DFT results

Crystal & Space group & System & Functional & Remark & Result & experiment \\
\hline
hexagonal LuSi2 (11-20) & P6/mmm & slab thickness = 10.2 Å & PBEsol & - & electron work function 3.9 eV & - \\
cubic perovskite F3MgRb & Pm-3m & neutral vacancy on the F sublattice, 35 atoms per supercell, pure elements as reference & SevenNet-l3i5 (machine-learned potential) & - & formation energy 5.5 eV & - \\
orthorhombic Si4TiZr & F222 & W-for-Ti substitution, dopant: W, 16.7% & SCAN & - & density of states within about 0.4 eV of the Fermi energy 0.306 states/eV per atom & - \\
monoclinic GeN4Si2 & P2_1/m & C-for-N substitution (site 2 of 4), dopant: C, 12.5% & PBEsol & - & computed maximum gap around the Fermi energy 2.046 eV; computed E_gap (HOMO-LUMO) 0.000 eV & - \\
pyrite-type NiS2 (001) & - & slab thickness = 5.5 Å & PBEsol & - & nearest-neighbor distance averaged over all atoms 2.162 Å; height difference between the highest and lowest nuclei in the film 4.052 Å; shortest interatomic distance 2.116 Å & - \\
Hf3Se2S3Te & - & sheet & PBE0@PBE & - & conduction band minimum below the vacuum level 4.2 eV & - \\
triclinic S4Se4Si3Sn & P1 & - & PBEsol & - & effective mass of electrons 0.39 m_0 & - \\
orthorhombic Co2MoSi2Ti (100) & Pmn2_1 & slab thickness = 5.4 Å & PBE & - & specific surface energy 2.8 J/m2 & - \\
trigonal Ni2Pd (10-10) & P-3m1 & slab thickness = 4.6 Å & PBE & doubtful & specific surface energy 1.8 J/m2 & - \\
orthorhombic Al4TaTi & Amm2 & Pb-for-Al substitution (site 2 of 4), 1-in-24 replacement & PBE & - & density of states within about 0.4 eV of the Fermi energy 0.448 states/eV per atom & - \\
hexagonal MoSeTe & P6_3mc & neutral Mo self-interstitial, 24 atoms per supercell, pure elements as reference & LDA & doubtful: it includes the strain energy of another functional's geometry & formation energy 2.7 eV & - \\
Si3GeAs4O2 & P1 & - & PBE+D3 & - & computed band-gap energy 0.7 eV & - \\
orthorhombic Cd2Hg2S3Se & Pmm2 & - & Stillinger-Weber (force field) & - & G_VRH 30.13 GPa; E_VRH 77.68 GPa; Hill-averaged Poisson ratio 0.289; polycrystalline P-wave velocity 3.960 km s⁻¹; transverse sound velocity vt of the polycrystalline aggregate 2.157 km s⁻¹; Debye temperature derived from elastic moduli 242.8 K & - \\
monoclinic S3SeZn4 (010) & Cm & slab thickness = 5.9 Å & LDA & - & ionization potential (IP) 6.2 eV & - \\
galena (PbS) & Fm-3m & - & PBEsol & - & enthalpy of formation -0.6 eV per atom & formation enthalpy = -100 kJ/mol (298 K) \\
MgZn4S5 & R3m & - & LDA & - & hole eff. mass (directional harmonic avg.) 0.452 m_0 & - \\
trigonal Al2Cu & P-3m1 & - & r2SCAN & - & density of states within about 0.2 eV of the Fermi energy 0.252 states/eV per atom & - \\
D03 Fe3Ga & - & - & PBEsol & - & enthalpy of formation -0.1 eV per atom & - \\
HfZr3O8 & P-42m & neutral Zr interstitial, 24-atom cell & PBEsol & - & maximum atomic displacement in the host lattice 0.186 Å & - \\
monoclinic AgBr4Ga & C2/m & isolated sheet, 1-layer-thick film & PBE+D3 & - & conduction band minimum below the vacuum level 4.6 eV & - \\
Hf2TiS6 & C2/m & - & PBE & - & hole eff. mass (directional harmonic avg.) 0.688 m_0 & - \\
Mg2GeSiO6 & R3 & neutral Ge-on-Mg antisite (site 1 of 2), 40-atom cell & PBE & - & mean outward displacement of first-shell atoms from the defect site 0.112 Å; maximum atomic displacement in the host lattice 0.152 Å & - \\
trigonal Cd5MgS5Se (10-10) & P31m & slab thickness = 6.2 Å & HSE06@PBE & - & computed direct gap Eg,dir 3.051 eV & - \\
rhombohedral Al2NbRu4Ti (10-10) & R-3m & slab thickness = 6.2 Å & PBEsol & - & density of states within about 0.2 eV of the Fermi energy 0.667 states/eV per atom & - \\
Cu2Sb-type AsFe2 (100) & - & slab thickness = 3.7 Å & r2SCAN+rVV10 & - & electron work function 4.7 eV & - \\
monoclinic AsLaO3 & P2_1/m & - & PBEsol & - & computed direct gap Eg,dir 2.595 eV & - \\
HfMoN2 & P-6m2 & (11-20) surface, 7.4 Å film & MACE-MPA-0 (machine-learned potential) & - & specific surface energy 1.2 J/m2 & - \\
monoclinic PS3Zn & C2/m & isolated sheet, 3-layer-thick film & BLYP+D3 & - & hole eff. mass (directional harmonic avg.) 0.483 m_0 & - \\
monoclinic Pb5Se3Te2 (110) & C2/m & slab thickness = 8.3 Å & rSCAN & - & ionization potential (IP) 4.9 eV & - \\
hexagonal Ga2InN3 & P6_3mc & Fe-for-Ga substitution (site 1 of 2), 1-in-12 replacement & PET-OMat-S (machine-learned potential) & - & substitution energy E_sub 2.1 eV & - \\
Na2MgS2 & P-4m2 & - & PBEsol+D3(BJ) & - & V/N 24 Å³/atom & - \\
rhombohedral Ag (0001) & R-3m & slab thickness = 21.3 Å & r2SCAN & - & specific surface energy 0.9 J/m2 & Ag (Fm-3m): mean surface energy = 1.14 J/m² \\